C11H11NO5 (P-1); r²SCAN+rVV10; E_hull: 356 meV atom⁻¹; cohesive energy: 4.87 eV/atom; volumetric mass density: 1.58 g/cm^3
TaAl12 (Im-3); DFT (r2SCAN); density of states at the Fermi level with spin-orbit coupling: 0.53 per eV per atom; E_coh (SOC): 3.94 eV/atom
La3Ni4In4 (Immm); DFT (r2SCAN); 5d orbital population per La atom (occupied states): 2.3; occupied La 5d band center relative to the Fermi level: -2.20 eV; 4f orbital population per La atom (occupied states): 0.2; occupied La 4f band center relative to the Fermi level: -1.35 eV; 3d orbital population per Ni atom (occupied states): 8.9; occupied Ni 3d band center relative to the Fermi level: -1.60 eV
Bi(SO4)F (C2/m); DFT (r2SCAN); 2p orbital population per O atom (occupied states): 4.9; centroid of the occupied O 2p PDOS (E_VBM = 0): -2.88 eV; 2p orbital population per F atom (occupied states): 5.6; centroid of the occupied F 2p PDOS (E_VBM = 0): -2.89 eV
MgCu5 (C2/m); DFT (r2SCAN); mean Bader atomic volume of magnesium: 5.2 Å^3; mean Bader atomic volume of copper: 13.9 Å^3
Cs5AgI4 (I4/mmm); r²SCAN+rVV10; electron DOS effective mass: 1.4 m0; CB effective density of states at 300 K: 4.2e+19 cm⁻³; E_CB2 − E_CB1: 0.77 eV; hole mass: 1.1 m0; valence-band density-of-states effective mass: 2.6 m0; valence-band effective DOS at 300 K: 1e+20 cm⁻³
Mg2Ag3Al2 (C2/m); DFT (r2SCAN) (remark: metallic, and in good metals electrons carry most of the heat); B/G: 2.64; longitudinal sound velocity: 4.49 km/s; speed of sound (transverse waves): 2.25 km/s; average elastic wave velocity vm: 2.52 km/s; ΘD: 290 K; minimum lattice thermal conductivity κ_min: 0.74 W/(m K)
InSbS (Cm); GW (G0W0 from r²SCAN); calculated smallest direct gap: 1.54 eV; Z(VBM): 0.76; quasiparticle weight at the conduction band minimum: 0.78; calculated Eg^SOC: 1.35 eV; calculated direct band gap with SOC: 1.48 eV
ScMgB4 (P6/mmm); DFT (r2SCAN); shear modulus μ: 146 GPa; Young's modulus (Y): 340 GPa; ν: 0.17; volumetric mass density: 3.17 g/cm^3; modulus of hydrostatic compression: 168 GPa; universal anisotropy factor AU: 1.1
MoTe4Br (P-1); r²SCAN+rVV10; C11: 109 GPa; C12: 9.4 GPa; C13: 8.7 GPa; C22: 26.5 GPa; C23: 19.4 GPa; C33: 33.8 GPa
Sr5Ca (Pmmn); DFT (r2SCAN); formation energy per atom: 0.01 eV/atom
La4AuIn3 (P4/mmm); DFT (r2SCAN); interband contribution to ε2 at 0.5 eV: 45; interband contribution to ε2 at 0.75 eV: 43; interband contribution to ε2 at 1 eV: 37; interband contribution to ε2 at 1.25 eV: 30; interband contribution to ε2 at 1.5 eV: 24; interband contribution to ε2 at 2 eV: 24
CdZnSe2 (P-4m2); r²SCAN+rVV10; energy separation between the two highest valence bands: 0.00 eV
K2Bi2PaS6 (C2/m); r²SCAN+rVV10; electron effective mass along a: 0.72 m0; effective mass of electrons along the crystallographic b axis: 1.2 m0; effective electron mass along c*: 50 m0
Ru2NbAl (P4/mmm); DFT (r2SCAN); width of the photon-energy range with hyperbolic dispersion: 0.00 eV; interband ε2 averaged over 800–2500 nm: 20
KH4C2PO6 (P21); DFT (r2SCAN); effective mass of holes at 2° to the ab-plane normal: 8.9 m0; hole effective mass at 2° from the a axis: 27 m0; effective mass of holes in the b direction: 28 m0